Computed values

r²SCAN gives O interstitial (O_i) near the interface, m-HfO<sub>2</sub>(001) on a-SiO<sub>2</sub> (5.5 Å into the amorphous SiO2 from interface 1, bonded to 1 O at charge +2, bonded to 2 Si at charge -2) (remark: one site in one model; a metastable level in HSE06; the defect moves or rebonds away from this site; its depth differs with its charge; the same calculation in HSE06 missed its lab check) an ε(+1/0) − E<sub>VBM</sub> (monoclinic HfO<sub>2</sub>) of 0.91 eV.